Computed values

| Crystal | System | Method | Remark | Result |
|---|---|---|---|---|
| a-GaZnO (Ga:Zn = 1:2) | Ga atom (bonded to 4 O; 3.90 Å from the defect) at interstitial H (charge +1; as a hydroxyl; nearest metals Zn at 2.5 Å, Zn at 2.5 Å, Zn at 2.5 Å, Zn at 2.9 Å and Ga at 2.9 Å) | LAK on r2SCAN geometries | such values missed their lab check; a learned potential made the glass; the sign means little, as η is near 1 | quadrupole coupling C_Q of ⁷¹Ga 16.1 MHz |
| amorphous Si3N4 with 4.3 NH2 and 4.3 NH per nm², carrying the product of N-H* + Ru(EtCp)2 → N-Ru(EtCp)* + EtCpH | reaction Ru(EtCp)* + H2 → RuH* + EtCpH, 1.16 nm² cell | r2SCAN+rVV10 | not checked against measurements; its edge-sharing tetrahedra may be unusually reactive; one patch of a glass that a learned potential made; the precursor's own reaction is doubtful; the slab has a lower form | activation barrier (from the adsorbed state) 0.78 eV; transition-state energy (relative to the separated reactants) 0.67 eV; reaction energy (from the separated reactants to the separated products) 3.25 eV; reaction energy (from the separated reactants to the separated products, with the surface annealed) 2.61 eV |
| amorphous In-Ga-Zn oxide (In:Ga:Zn = 4:2:3) | In atom (neighbours O at 2.10, 2.12, 2.19, 2.22 and 2.26 Å; H at 2.01 Å; nearest metal Zn at 3.03 Å; 2.01 Å from the defect) at interstitial H (charge 0; as H on metal; nearest metals In at 2.0 Å, In at 2.2 Å, Ga at 2.3 Å, In at 2.5 Å and In at 3.3 Å) | LAK on r2SCAN geometries | a learned potential made the glass; this form is never the stable one in HSE06 | net s spin on the atom (in its PAW sphere) -0.001 electrons; net p spin on the atom (in its PAW sphere) 0.016 electrons; net d spin on the atom (in its PAW sphere) 0.014 electrons |
| (111) SrTiO3/CaHfO3 perovskite SL | 1 and 1 cation planes in turn, stress-free, space group Pc, pseudocubic axes a ≤ b ≤ c | LDA | the same calculation in r2SCAN+rVV10 missed its lab check; the cell is polar, so this may be a frozen ferroelectric's response; omits the quantum motion that keeps real SrTiO3 non-polar | soft-mode frequency along a 147 cm-1; soft-mode frequency along b 191 cm-1; soft-mode frequency along c 191 cm-1; soft-mode share of the ionic permittivity along a 0.25; soft-mode share of the ionic permittivity along b 0.21; soft-mode share of the ionic permittivity along c 0.21 |